{"compound": "Cd3HgZn2Te3Se3", "space_group": "No. 8", "method": "optPBE-vdW", "formation energy [eV per atom]": -0.5}
{"compound": "ordered AuMg0.5Zn0.5", "space_group": "No. 123", "method": "LDA", "formation energy [eV per atom]": -0.5}
{"compound": "PbMg5Se6", "space_group": "C2/m", "method": "PBEsol", "formation energy [eV per atom]": -1.1}
{"compound": "Cd2BeSeTe2", "space_group": "No. 44", "method": "PBEsol", "formation energy [eV per atom]": -0.4}
{"compound": "Cu2ZnGeTe2S2", "space_group": "Fmm2", "method": "HSE06", "formation energy [eV per atom]": -0.4}
{"compound": "GaSiO3", "space_group": "No. 162", "method": "r2SCAN+D3(BJ)-ATM", "formation energy [eV per atom]": -2.5}
{"compound": "Ge2SSeTe2", "space_group": "P3m1", "method": "r2SCAN+D3(BJ)", "formation energy [eV per atom]": 0.0}
{"compound": "Mo3In intermetallic", "space_group": "No. 123", "method": "vdW-DF3-opt1", "formation energy [eV per atom]": 0.3}
{"compound": "Al5As3O3", "space_group": "Pmm2", "method": "SCAN", "formation energy [eV per atom]": -1.6}
{"compound": "Ga4TeS3", "space_group": "P3m1", "method": "rVV10", "formation energy [eV per atom]": -0.6}
{"compound": "calcium aluminum zirconium oxide (CaAl2ZrO6)", "space_group": "No. 146", "method": "MACE-MPA-0+D3(BJ) (machine-learned potential)", "formation energy [eV per atom]": -3.3}
{"compound": "ordered ScAuSn0.75Ge0.25", "space_group": "No. 215", "method": "PBEsol", "formation energy [eV per atom]": -0.8}
{"compound": "ordered Rb0.5K0.5AgSe", "space_group": "No. 99", "method": "vdW-DF-C09", "formation energy [eV per atom]": -0.7}
{"compound": "ordered Cs0.5Li0.5Cl", "space_group": "No. 129", "method": "optPBE-vdW", "formation energy [eV per atom]": -2.1}
{"compound": "TiZr2 intermetallic", "space_group": "No. 139", "method": "LDA", "remark": "doubtful: it includes the strain energy of another functional's geometry", "formation energy [eV per atom]": 0.1}
{"compound": "TaRhNiCu", "space_group": "I-4m2", "method": "optB88-vdW", "formation energy [eV per atom]": -0.3}